Simulation summary

[r²SCAN+rVV10] hydrogen-passivated Si0.5Ge0.5(100)-(2×1) surface with a single H on every dimer atom, reaction Ge-H* + AsH3 → Ge-AsH2* + H2, simulation cell cross-section 1.22 nm² (remark: one random arrangement of the alloy): H-H separation at the saddle point (bond formed in the reaction) = 0.90 Å, d_TS(As–Ge) of the bond formed in the reaction = 3.04 Å, d_TS(Ge–H) of the bond cleaved in the reaction = 1.93 Å, d_TS(As–H) of the bond cleaved in the reaction = 1.89 Å, lower bound on the magnitude of the imaginary vibrational frequency at the transition state = 708 cm⁻¹, ZPE(TS) − ZPE(separated reactants) = -0.03 eV
[r²SCAN+rVV10] hydrogen-covered germanium (001) 2×1 surface, reaction H* + H* → H2(g) (recombinative desorption) at neighbouring atoms of two dimers in one row (Ge-H and Ge-H), periodic surface cell, 2.56 nm²: TS distance between the two H atoms that become bonded = 0.91 Å, transition-state interatomic distance of the Ge–H bond broken in the reaction, smaller of two values = 1.98 Å, R(Ge-H) in the transition-state geometry, longer of the two bonds broken = 1.98 Å, lower bound on the imaginary vibrational wavenumber of the transition state = 83 cm⁻¹
[r²SCAN+rVV10] SiO2(101) surface (α-cristobalite) bearing 4.9 OH/nm² as single silanols, reaction O-AlMe2* + H → O-AlMe(CH2)* + H2 (hydrogen abstraction by a radical; following O-H* + AlMe3 → O-AlMe2* + CH4; the grafted Al is bonded to one O and one OH of the surface), periodic surface cell, 1.63 nm²: TS distance between the two H atoms that become bonded = 0.94 Å, TS bond length of the C–H bond that is cleaved = 1.35 Å, lower bound on the imaginary vibrational wavenumber of the transition state = 991 cm⁻¹
[r²SCAN+rVV10] otherwise clean Si(001)-(2×1) with the first atom dimerised to one Sb atom, reaction H* + H* → H2(g) (recombinative desorption) at neighbouring atoms of two dimers in one row (Si-H and Si-H), periodic surface cell, 2.36 nm² (remark: a bare dimer is flat rather than buckled in some state): TS distance between the two H atoms that become bonded = 0.81 Å, transition-state interatomic distance of the Si–H bond broken in the reaction, smaller of two values = 2.20 Å, R(Si-H) in the transition-state geometry, longer of the two bonds broken = 2.24 Å, lower bound on the imaginary vibrational wavenumber of the transition state = 293 cm⁻¹
[r²SCAN+rVV10] otherwise H-covered AlN(0001), reaction NH2* + H* → NH* + H2(g) (elimination from an adsorbed fragment; the group's H leaves with the other site's H) at two neighbouring top atoms (Al-NH2 and Al-H), H on three top atoms in four, 1.00 nm² cell (remark: the surface rearranged as it relaxed): TS distance between the two H atoms that become bonded = 0.87 Å, TS bond length of the N–H bond that is cleaved = 1.66 Å, TS bond length of the Al–H bond that is cleaved = 1.81 Å, lower bound on the imaginary vibrational wavenumber of the transition state = 653 cm⁻¹